Calculated properties

Formula  Symmetry  Theory  Remark  Zr4CN3–Zr4SiN3 mixing energy (P2/m endmembers as reference) [meV/atom]
Zr8SiCN6  C2/m  DFT-r2SCAN  doubtful: the cell and its end members may not have kept one structure  41.03